Computed values

| Formula | Space group | Theory | Remark | Calculated onset above band gap [eV] | Onset of direct absorption at 10 per μm [eV] | Direct absorption at 589 nm [per μm] | Efficiency of an ideal solar cell 0.5 μm thick by direct absorption [%] |
|---|---|---|---|---|---|---|---|
| cesium silver plutonium chloride CsAgPuCl6 | P-31c | r²SCAN+rVV10 shifted to the HSE06 gap | - | 0.03 | 2.23 | 0.055 | 16.8 |
| calcium beryllium phosphide Ca2BeP2 | Cmc2_1 | r²SCAN shifted to the HSE06 gap | - | 1.28 | 2.28 | 5.5 | 3.3 |
| tetragonal perovskite cesium lead iodide dibromide | P4/mbm | r²SCAN+rVV10 shifted to the HSE06 gap | - | 0.06 | 2.98 | 0.00 | 17.4 |
| Y2GeNbN5 | Cmc2_1 | r²SCAN shifted to the HSE06 gap | - | 0.53 | 2.43 | 6.6 | 20.1 |
| CrVSe3 | P21/m | r²SCAN shifted to the HSE06 gap | - | 0.09 | 1.55 | 37 | 27.3 |
| calcium yttrium telluride CaY2Te4 | P2/m | r²SCAN+rVV10 shifted to the HSE06 gap | - | 1.24 | 2.61 | 0.087 | 6.7 |
| U3O6S2 | Amm2 | r²SCAN+U shifted to the HSE06 gap | - | 0.06 | 1.80 | 26 | 30.2 |
| silver copper fluoride Ag3CuF6 | P2_1/c | r²SCAN shifted to the HSE06 gap | - | 0.04 | 1.66 | 62 | 29.1 |
| WSe2 (tungsten diselenide) | P6_3mc | r²SCAN+rVV10 shifted to the HSE06 gap | - | 0.41 | 2.04 | 13 | 17.3 |
| uranium molybdenum oxide UMoO4 | Cmmm | r²SCAN+U shifted to the HSE06 gap | - | 0.57 | 3.32 | 1.2 | 16.2 |
| cesium lithium rhodium oxide Cs2Li2RhO4 | Immm | r²SCAN shifted to the HSE06 gap | - | 0.83 | 3.04 | 0.23 | 10.8 |
| barium calcium americium oxide Ba2CaAmO6 | P2_1/c | r²SCAN shifted to the HSE06 gap | - | 0.02 | 2.49 | 0.00 | 9.5 |
| GaTeSe2 | P1 | r²SCAN+rVV10 shifted to the HSE06 gap | - | 0.26 | 2.54 | 5.9 | 23.5 |
| HfS2 (hafnium disulfide) | P6_3/mmc | r²SCAN+rVV10 shifted to the HSE06 gap | - | 0.74 | 2.96 | 0.00 | 6.8 |
| RhH2F6 | C2/c | r²SCAN+rVV10 shifted to the HSE06 gap | - | 0.00 | 4.20 | 0.00 | 7.8 |
| PuSI | Pmmn | r²SCAN+rVV10 shifted to the HSE06 gap | - | 0.69 | 2.41 | 0.023 | 10.6 |
| BiInS2 | P21/m | r²SCAN+rVV10 shifted to the HSE06 gap | - | 0.08 | 1.67 | 21 | 25.3 |
| cesium cobalt scandium fluoride Cs2Co3ScF12 | P-1 | r²SCAN+U shifted to the HSE06 gap | - | 0.01 | 2.81 | 0.00 | 16.7 |
| praseodymium molybdenum oxide PrMoO4 | C2/c | r²SCAN+U shifted to the HSE06 gap | 4f levels left out | 0.84 | 4.06 | 0.27 | 9.3 |
| niobium vanadium oxide NbV3O10 | P-4m2 | r²SCAN+rVV10 shifted to the HSE06 gap | - | 0.47 | 3.90 | 0.00 | 4.1 |
| calcium yttrium tungsten oxide Ca2YWO6 | C2/m | r²SCAN+U shifted to the HSE06 gap | - | 1.06 | 2.94 | 0.64 | 8.9 |
| SnTa3(PO4)6 | R3 | r²SCAN shifted to the HSE06 gap | - | 0.02 | 0.89 | 0.021 | 15.8 |
| potassium samarium thulium telluride K2SmTmTe4 | P2/m | r²SCAN+rVV10 shifted to the HSE06 gap | 4f levels left out | 0.86 | 2.89 | 0.12 | 9.0 |
| Sn2Se3 (tin sesquiselenide) | Pnma | r²SCAN+rVV10 shifted to the HSE06 gap | - | 0.29 | 1.97 | 22 | 23.2 |